Within DFT (PBEsol), a (100)-oriented film of Rh₄Ni₅ intermetallic (around 8 Å thick, {110} surface in the parent cubic setting, substitutional Pt on the outermost Ni sites) is found to have a net spin moment of 0.50 μB/atom.

Within r2SCAN meta-GGA, FeNi5 (P4/mmm) is found to have a net spin moment of 1.07 μB/atom.

Within DFT (PBEsol), Fe₄CoNiSn₆ intermetallic (#71) is found to have a net spin moment of 0.38 μB/atom.

Ta5Fe (P4/mmm) was studied in vdW-DF-cx, where its net spin moment equals 0.06 μB/atom.

The (112̄0) surface of sodium thallium chromium chloride NaTl₂CrCl₆ (#164) (10.3 Å thick) was studied in r2SCAN+rVV10, where its net spin moment equals 0.30 μB/atom.

The (100) surface of Mn₂Pd₆Ag intermetallic (#12) (4.1 Å thick) was studied in r2SCAN meta-GGA (remark: not the ground state), where its net spin moment equals 1.17 μB/atom.

Within HISS, BaEu₂Cu₆Al₃ intermetallic (#12) is found to have a net spin moment of 1.27 μB/atom.

Within HSE06 hybrid DFT, the (112̄0) surface of Co₃Ni₂Ag intermetallic (#187) (7.6 Å thick) (remark: doubtful: the cells may be in different spin or electronic states, so their differences needn't come from the stated change) is found to have a net spin moment of 1.27 μB/atom.